First-principles data

* Sr5MgN2Sb2 in I4/mmm: DFT (LDA) (remark: doubtful: the cell and its end members may not have kept one structure) mixing enthalpy with respect to Pm-3m Sr3NSb and Pm-3m Mg3NSb 3.445 meV per atom